compound, symmetry, functional, result
In2GdO4, "P63cm, hexagonal", r²SCAN, density ρ 7.31 g/cc; formation energy with respect to competing phases 83 meV/atom; atomisation energy per atom 5.24 eV per atom
Co2BiYSe5, "P21/m, monoclinic", r2SCAN+rVV10, density ρ 5.77 g/cc; formation energy with respect to competing phases 86 meV/atom; atomisation energy per atom 4.16 eV per atom
ordered Mg0.5Zn0.5Mn, "P3m1, trigonal", r²SCAN, density ρ 5.17 g/cc; formation energy with respect to competing phases 62 meV/atom; atomisation energy per atom 2.43 eV per atom; density of states at the Fermi energy 0.47 per eV per atom
Bi4IrO9, R-3c, r²SCAN, density ρ 9.99 g/cc; formation energy with respect to competing phases 59 meV/atom; atomisation energy per atom 4.08 eV per atom
WGa2N4, "P21, monoclinic", r2SCAN+rVV10, density ρ 7.90 g/cc; formation energy with respect to competing phases 106 meV/atom; atomisation energy per atom 5.33 eV per atom
NiCa2Si3, "Fmmm, orthorhombic", r²SCAN, density ρ 3.11 g/cc; formation energy with respect to competing phases 8 meV/atom; atomisation energy per atom 4.41 eV per atom; density of states at the Fermi energy 0.37 per eV per atom
La3O4, P-3m1, r²SCAN, density ρ 6.46 g/cc; atomisation energy per atom 6.81 eV per atom; density of states at the Fermi energy 0.053 per eV per atom
BaWCu2, P-3m1, r²SCAN, density ρ 7.83 g/cc; formation energy with respect to competing phases 70 meV/atom; atomisation energy per atom 4.40 eV per atom; density of states at the Fermi energy 0.50 per eV per atom
Ag2HfO3, Immm, r²SCAN, density ρ 9.24 g/cc; formation energy with respect to competing phases 133 meV/atom; atomisation energy per atom 5.28 eV per atom
ScTi15N16S8, P3m1, r²SCAN, density ρ 4.24 g/cc; atomisation energy per atom 5.97 eV per atom; density of states at the Fermi energy 0.111 per eV per atom
GaInNi2O5, "P2, monoclinic", r2SCAN+U, density ρ 6.53 g/cc; formation energy with respect to competing phases 63 meV/atom
FeAgBr4, "P-42c, tetragonal", r2SCAN+U+rVV10, density ρ 4.27 g/cc; formation energy with respect to competing phases 40 meV/atom